First-principles data

| Formula | System | Theory | Remark | Result |
|---|---|---|---|---|
| ferroelectric HfO$_{2}$ (space group Pca2_1) with lanthanum on 12.5% of the cation sites filling contiguous a-normal cation layers in succession and compensated by vacancies on 3.12% of the oxygen sites | σ = 0, Hf$_{28}$La$_{4}$O$_{62}$ simulation cell, monodomain, direction 1 = longest axis, direction 3 = +P defined from the fluorite structure | r²SCAN | not checked against measurements | piezoelectric constant e33 -0.67 C/m²; piezoelectric constant e31 -0.90 C/m²; piezoelectric constant e32 -0.80 C/m²; piezoelectric constant e15 -0.03 C/m²; piezoelectric constant e24 0.77 C/m² |
| Sc/V co-substituted Pca2₁ HfO$_{2}$ (Sc on 3.12% of cation sites, V on 3.12% of cation sites) | 0 GPa, Hf$_{30}$ScVO$_{64}$ quasirandom supercell, single configuration, single domain, 1-axis on the long axis, 3-axis on the polarization vector as defined from cubic fluorite | HSE06 | not checked against measurements | piezoelectric constant e33 -1.49 C/m²; piezoelectric constant e31 -2.57 C/m²; piezoelectric constant e32 -1.61 C/m²; piezoelectric constant e15 -0.57 C/m²; piezoelectric constant e24 0.50 C/m² |
| ZnO (wurtzite), Ca content 50% of cation sites | zero external stress, random alloy modelled by one Zn$_{24}$Ca$_{24}$O$_{48}$ SQS, no domain walls | r2SCAN+rVV10 | not checked against measurements | piezoelectric constant e33 2.35 C/m²; piezoelectric constant e31 -0.48 C/m²; piezoelectric constant e15 -0.21 C/m²; piezoelectric constant e31,f of a clamped film -2.39 C/m² |
| Y/V co-substituted Pca2₁ HfO$_{2}$ (Y on 6.25% of cation sites, V on 6.25% of cation sites) | 0 GPa, Hf$_{28}$Y$_{2}$V$_{2}$O$_{64}$ quasirandom supercell, single configuration, single domain, 1-axis on the long axis, 3-axis on the polarization vector as defined from cubic fluorite | r²SCAN | not checked against measurements; functionals disagree widely | piezoelectric constant e33 -1.93 C/m² |
| polar orthorhombic (Pca21) Hf0.25Zr0.75O2 with Ti on 6.25% of the cation sites | stress-free, one quasi-random Zr23Hf7Ti2O64 cell, single domain, axis 1 the long one and 3 along the polarization as counted from fluorite | LDA | not checked against measurements | piezoelectric constant e33 -1.80 C/m²; piezoelectric constant e31 -1.63 C/m²; piezoelectric constant e32 -1.84 C/m²; piezoelectric constant e15 -0.29 C/m²; piezoelectric constant e24 0.81 C/m² |
| Ba/W co-substituted Pca2₁ Hf$_{0.5}$Zr$_{0.5}$O$_{2}$ (Ba on 3.12% of cation sites, W on 3.12% of cation sites) | 0 GPa, Hf$_{15}$Zr$_{15}$BaWO$_{64}$ quasirandom supercell, single configuration, single domain, 1-axis on the long axis, 3-axis on the polarization vector as defined from cubic fluorite | LDA | not checked against measurements | piezoelectric constant e33 -1.87 C/m²; piezoelectric constant e31 -1.81 C/m²; piezoelectric constant e32 -1.57 C/m²; piezoelectric constant e15 -0.21 C/m²; piezoelectric constant e24 0.80 C/m² |
| ZnS (wurtzite), Mg content 25% of cation sites | zero external stress, random alloy modelled by one Zn$_{36}$Mg$_{12}$S$_{48}$ SQS, no domain walls | PBEsol | not checked against measurements | piezoelectric constant e33 0.32 C/m²; piezoelectric constant e31 -0.19 C/m²; piezoelectric constant e15 -0.14 C/m²; piezoelectric constant e31,f of a clamped film -0.31 C/m² |
| Ba/Ta co-substituted Pca2₁ HfO$_{2}$ (Ba on 3.12% of cation sites, Ta on 6.25% of cation sites) | 0 GPa, Hf$_{29}$Ta$_{2}$BaO$_{64}$ quasirandom supercell, single configuration, single domain, 1-axis on the long axis, 3-axis on the polarization vector as defined from cubic fluorite | r²SCAN | not checked against measurements | piezoelectric constant e33 -1.38 C/m²; piezoelectric constant e31 -2.21 C/m²; piezoelectric constant e32 -1.53 C/m²; piezoelectric constant e15 -0.28 C/m²; piezoelectric constant e24 0.72 C/m² |
| Al,Cl-codoped polar orthorhombic ZrO$_{2}$ (Pca2₁) with Al on 3.12% of cation sites and Cl on 1.56% of anion sites | 0 GPa, Zr$_{31}$AlO$_{63}$Cl quasirandom supercell, single configuration, single domain, 1-axis on the long axis, 3-axis on the polarization vector as defined from cubic fluorite | PBEsol | not checked against measurements | piezoelectric constant e33 -1.74 C/m²; piezoelectric constant e31 -1.93 C/m²; piezoelectric constant e32 -1.98 C/m²; piezoelectric constant e15 -0.33 C/m²; piezoelectric constant e24 0.73 C/m² |
| tin-doped ZrO$_{2}$ in the polar Pca2_1 phase, Sn on 6.25% of cation sites | single-domain (001) epitaxial film at +2% in-plane biaxial strain, single Zr$_{30}$Sn$_{2}$O$_{64}$ SQS, 1 ∥ long axis, 3 ∥ polarization defined relative to the fluorite phase | PBEsol | not checked against measurements | piezoelectric constant e33 -2.35 C/m²; piezoelectric constant e31 -3.34 C/m²; piezoelectric constant e32 -2.27 C/m²; piezoelectric constant e15 -0.58 C/m²; piezoelectric constant e24 0.56 C/m² |
| wurtzite Zn0.67Mg0.33O with La on 4.17% of the cation sites and compensating vacancies on 2.08% of the cation sites | stress-free, one quasi-random Zn29Mg16La2O48 cell, single domain | r²SCAN | not checked against measurements | piezoelectric constant e33 1.55 C/m²; piezoelectric constant e31 -0.43 C/m²; piezoelectric constant e15 -0.40 C/m²; piezoelectric constant e31,f of a clamped film -1.27 C/m² |
| Li-Ta co-doped wurtzite GaN with 4.17% Li and 4.17% Ta on the cation sites | zero external stress, random alloy modelled by one Ga$_{44}$Li$_{2}$Ta$_{2}$N$_{48}$ SQS, no domain walls | HSE06 | not checked against measurements | piezoelectric constant e33 0.84 C/m²; piezoelectric constant e31 -0.39 C/m²; piezoelectric constant e15 -0.26 C/m²; piezoelectric constant e31,f of a clamped film -0.61 C/m² |
| wurtzite Zn$_{0.67}$Mg$_{0.33}$O doped with Ga (8.33% of cation sites), charge-compensated by cation vacancies (4.17% of cation sites) | zero external stress, random alloy modelled by one Zn$_{26}$Mg$_{16}$Ga$_{4}$O$_{48}$ SQS, no domain walls | r2SCAN+rVV10 | not checked against measurements | piezoelectric constant e33 1.85 C/m²; piezoelectric constant e31 -0.61 C/m²; piezoelectric constant e15 -0.44 C/m²; piezoelectric constant e31,f of a clamped film -1.91 C/m² |
| Al,H-codoped polar orthorhombic Hf$_{0.5}$Zr$_{0.5}$O$_{2}$ (Pca2₁) with Al on 6.25% of cation sites and H on 3.12% of anion sites | 0 GPa, Hf$_{15}$Zr$_{15}$Al$_{2}$O$_{62}$H$_{2}$ quasirandom supercell, single configuration, single domain, 1-axis on the long axis, 3-axis on the polarization vector as defined from cubic fluorite | r²SCAN | not checked against measurements | piezoelectric constant e33 -1.42 C/m²; piezoelectric constant e31 -1.84 C/m²; piezoelectric constant e32 -1.49 C/m²; piezoelectric constant e15 -0.33 C/m²; piezoelectric constant e24 0.76 C/m² |
| Ca/W co-substituted Pca2₁ Hf$_{0.5}$Zr$_{0.5}$O$_{2}$ (Ca on 3.12% of cation sites, W on 3.12% of cation sites) | 0 GPa, Hf$_{15}$Zr$_{15}$CaWO$_{64}$ quasirandom supercell, single configuration, single domain, 1-axis on the long axis, 3-axis on the polarization vector as defined from cubic fluorite | PBEsol | not checked against measurements | piezoelectric constant e33 -1.49 C/m²; piezoelectric constant e31 -1.90 C/m²; piezoelectric constant e32 -1.62 C/m²; piezoelectric constant e15 -0.28 C/m²; piezoelectric constant e24 0.71 C/m² |
| Sr-doped polar orthorhombic (Pca2_1) HfO$_{2}$ with Sr on 3.12% of cation sites, compensating vacancies on 1.56% and uncompensated vacancies on 3.12% of the O sites | 0 GPa, Hf$_{31}$SrO$_{61}$ quasirandom supercell, single configuration, single domain, 1-axis on the long axis, 3-axis on the polarization vector as defined from cubic fluorite | r²SCAN | not checked against measurements | piezoelectric constant e33 -1.39 C/m²; piezoelectric constant e31 -1.57 C/m²; piezoelectric constant e32 -1.39 C/m²; piezoelectric constant e15 -0.28 C/m²; piezoelectric constant e24 0.52 C/m² |
| Ca/W co-substituted Pca2₁ HfO$_{2}$ (Ca on 6.25% of cation sites, W on 6.25% of cation sites) | 0 GPa, Hf$_{28}$Ca$_{2}$W$_{2}$O$_{64}$ quasirandom supercell, single configuration, single domain, 1-axis on the long axis, 3-axis on the polarization vector as defined from cubic fluorite | HSE06 | not checked against measurements | piezoelectric constant e33 -1.42 C/m²; piezoelectric constant e31 -2.47 C/m²; piezoelectric constant e32 -1.57 C/m²; piezoelectric constant e15 -0.37 C/m²; piezoelectric constant e24 0.54 C/m² |
| polar orthorhombic (Pca21) ZrO2 with Sc on 6.25% of the cation sites and H on 3.12% of the anion sites | stress-free, one quasi-random Zr30Sc2O62H2 cell, single domain, axis 1 the long one and 3 along the polarization as counted from fluorite | PBEsol | not checked against measurements | piezoelectric constant e33 -1.39 C/m²; piezoelectric constant e31 -1.42 C/m²; piezoelectric constant e32 -1.69 C/m²; piezoelectric constant e15 -0.24 C/m²; piezoelectric constant e24 0.68 C/m² |